Simulation summary

* monoclinic zirconium dioxide in #14, defect pair of the O vacancy and a Si-for-Zr substitution (V(O)–Si(Zr)), charge +1, spin 1/2, on the O site with 3 Zr at a mean 2.09 Å, about C1 symmetry, nucleus: Zr with 6 O at 2.03 to 2.29 Å, with the most spin: r2SCAN on HSE06 geometries (remark: hardly checked against measurements for such a metal; this charge is never the stable one; much of the isotropic part may be the PAW potential's error; the isotropic part is numerically unsure by about 3 MHz; the orbital term is left out, and may be large; the isotropic part lacks core polarization; in a test radical the isotropic part was over 25% off the all-electron value) ⁹¹Zr isotropic hyperfine coupling constant -114 MHz